Computed values

1. Rb2AlF5 in P4/mmm: HSE06 theoretical E_gap 8.33 eV
2. Ca3Ir2Si3 in Cmcm: r²SCAN minimum Ir–Si interatomic distance 2.39 Å, minimum Ca–Si interatomic distance 3.00 Å, minimum Ca–Ir interatomic distance 3.07 Å